We ran transition-state theory with Eckart tunneling on PBE0-D3(BJ)//ωB97X-D3(BJ) on the gas-phase protolysis Nb(CH3O)2Cl3 + CH3OH → Nb(CH3O)3Cl2 + HCl (remark: the same calculation in ωB97M-V missed its lab check on rates) and found that its log10 of the rate constant in cm³ molecule⁻¹ s⁻¹ (100 °C, high-pressure limit) is -14.9, its log10 of the rate constant in cm³ molecule⁻¹ s⁻¹ (200 °C, high-pressure limit) is -14.8, its log10 of the rate constant in cm³ molecule⁻¹ s⁻¹ (300 °C, high-pressure limit) is -14.7 and its log10 of the rate constant in cm³ molecule⁻¹ s⁻¹ (400 °C, high-pressure limit) is -14.6.
We ran LAK on r²SCAN geometries on an O atom (bonded to 2 In, 1 Ga and 1 Zn; 3.54 Å from the defect) at an O vacancy (charge +2; the missing O was bonded to 3 Ga; nearest metals Ga at 2.4 Å, Ga at 2.7 Å, Ga at 2.9 Å, Ga at 3.3 Å and Ga at 3.5 Å) in amorphous multicomponent oxide with In, Ga and Zn cations in a mole ratio of 1:4:1 (remark: such values missed their lab check; a learned potential made the glass; the sign means little, as η is near 1) and found that its quadrupole coupling C_Q of ¹⁷O is -1.90 MHz.
When the aqueous conversion of [Zn(C2H2N3)(C2H3N3)(H2O)4]⁺ (octahedral, singlet, ligand bound by 2 ring N, protonated at ring N) to [Zn(C2H3N3)2(OH)(H2O)]⁺ (tetrahedral, singlet, ligand bound by 2 ring N, protonated at ring N ×2) (balanced by liquid water; ligand, in any protonation state: 1,2,4-triazole) is calculated with ωB97M-V/SMD//B3LYP-D4 with no outer waters (remark: not checked against measurements), the standard Gibbs energy change at 25 °C is -2.6 kJ/mol.
We ran PBEsol ΔSCF on r²SCAN+rVV10 geometries on an O atom (in CO2; bonded to C) of reacted CO2 (inserted into a surface Si-Si bond) on F-covered Si(100)-p(2×1) with all dimers doubly occupied (one F per dimer Si) (adsorption density 0.85 nm⁻²) (remark: other products may be lower; less sure, as electrons probably drifted into a level that the hole pulls down) and found that its core-level O 1s binding energy (from the vacuum level of the adsorbate-free surface, calibrated to one measured line) is 537.23 eV.
When N on O's site next to N on O's site in anatase TiO2 (I41/amd) (charge +4, C2 symmetry, atom: one of the defect's two N, with 1 N and 2 Ti as neighbours) is calculated with r2SCAN, the on-site force constant (stiffest axis, with all other atoms held) is 141.8 eV/Å², the on-site force constant (middle axis, with all other atoms held) is 6.59 eV/Å² and the on-site force constant (softest axis, with all other atoms held) is 3.52 eV/Å².
When the reaction Al(CH3)2Cl* → Al(CH3)Cl* + CH3* on Al/Sc-terminated Al3Sc(111) precovered with 2.5 (MeCp) per nm² (2.03 nm² cell) is calculated with r²SCAN+rVV10//rev-vdW-DF2 (remark: the same calculation in rev-vdW-DF2 missed its lab check on clean surfaces' barriers; the surface itself rearranges; the layer rearranges into a higher form than its reference, and a lower one may exist; may include a further rebuilding of the surface; any barrier to entering the layer is left out), the energy of the transition state relative to the gas-phase reactant is -0.45 eV.
We ran r2SCAN on a Ga atom (bonded to 4 O; 3.26 Å from the defect) at an O vacancy holding one H (charge -1; as H on metal; the missing O was bonded to 2 In and 2 Zn; nearest metals Zn at 1.7 Å, Zn at 1.9 Å, In at 2.4 Å, Zn at 2.5 Å and Ga at 3.2 Å) in amorphous multicomponent oxide with In, Ga and Zn cations in a mole ratio of 3:1:1 (remark: not checked against measurements; a learned potential made the glass; it may ionize in a larger cell; metals trap two of the electrons, and in HSE06 such forms are almost never as stable as charge +1; includes a lasting rearrangement of the glass; without the cell's charged background, about 0.2 eV higher per unit of positive charge; with the core hole its sign may differ) and found that its initial-state Ga 1s binding-energy shift (relative to its element's mean in the defect-free film) is 0.23 eV and its initial-state Ga 1s binding-energy shift (relative to the same atom without the defect) is 0.14 eV.
When the reaction 1/3 AlH3(N(CH3)3)(g) + 1/2 [RhCl(CO)2]2(g) → Rh(s) + 1/3 AlCl3(g) + 1/3 N(CH3)3(g) + 2 CO(g) + 1/2 H2(g) is calculated with ωB97M-V with measured sublimation enthalpies (remark: this method missed its lab check), the reaction enthalpy at 298 K is -0.43 eV.
We ran PBEsol + SOC + Landauer transport on N at the Σ3 (111)[1-10] symmetric tilt grain boundary (coherent twin) in fcc Ir (interstitial, 1.3 solute atoms per nm²) (remark: the same calculation in r2SCAN missed its lab check on pure metals' clean boundaries; may not be converged) and found that its specific resistance added to the clean boundary's is 0.068 fΩ m², its specific resistance is 0.206 fΩ m², its mean electron reflection probability is 27.2 % and its Landauer conductance per area is 1.321 ×10¹⁵ S/m².
We ran r²SCAN+rVV10 on Si2H6 adsorbate on the clean (111) surface of aluminum (adsorbed as the whole molecule, 0.91 per square nanometre) and found that its shortest nonbonded distance from adsorbate H to surface Al is 2.87 Å, its largest change in Si-Si bond length on adsorption is 0.008 Å and its largest change in Si-H bond length on adsorption is 0.004 Å.
When Rh on Zn's site in MgZn7Se8 (F-43m) (an ordered alloy, on the 4b site with 4 Se neighbours at a mean 2.47 Å) is calculated with DD-RSH-CAM (remark: less sure for a partly filled d or f shell), the transition level above valence band (+1/0) is 0.28 eV, the transition level below conduction band (+1/0) is 2.92 eV, the transition level above valence band (0/-1) is 2.42 eV and the transition level below conduction band (0/-1) is 0.79 eV.
When Fe_{Ga}-Mg_{Ga} in monoclinic Ga2O3 (charge -1, spin 5/2, on the Ga site with 6 O at a mean 2.00 Å and the Ga site with 6 O at a mean 2.00 Å, about C1 symmetry, nucleus: O with 2 Ga at 1.84 to 1.97 Å, 1 Fe at 2.07 Å and 1 Mg at 2.14 Å, 2.07 Å from the atom with the most spin) is calculated with HSE06 (remark: the sign means little, as η is near 1), the quadrupole coupling eQVzz/h of ¹⁷O is -3.41 MHz and the field-gradient asymmetry η is 0.93.
We ran r2SCAN on the 12 O atoms (those within 4 Å of the defect) at an O vacancy (charge 0; the missing O was bonded to 2 In and 1 Ga; nearest metals In at 1.8 Å, Ga at 1.8 Å, In at 2.5 Å, Ga at 3.6 Å and Ga at 3.6 Å) in non-crystalline In-Ga oxide of metal composition In:Ga = 1:2 (remark: not checked against measurements; a learned potential made the glass) and found that its mean initial-state O 1s binding-energy shift (relative to the same atoms without the defect) is 0.08 eV.
When random substitution of tungsten by tantalum in cubic W (Im-3m, cubic) (25.0 defects per 100 lattice sites) is calculated with PBEsol, the density of states at the Fermi level is 0.36 states/(eV atom).
When the reaction N2H4* → NH2NH* + H* on Ru(10-15) precovered with 2.4 Me-amd per nm² (1.69 nm² cell, Me-amd: N,N'-dimethylacetamidinate) is calculated with optB88-vdW//rev-vdW-DF2 (remark: not checked against measurements), the reaction energy (each species adsorbed separately) is -0.11 eV.
We ran rev-vdW-DF2 on SiHCl2 adsorbed on Co/Si-terminated CoSi(100) precovered with 1.9 (EtCp) per nm² (surface cell area 1.56 nm²) and found that its shortest bond from adsorbate Si to surface Co is 2.23 Å, its shortest bond from adsorbate Si to surface Si is 2.69 Å, its shortest bond from adsorbate H to surface Co is 1.59 Å, its longest Cl-Si bond length within the adsorbate is 2.15 Å and its Si-H bond length within the adsorbate is 1.74 Å.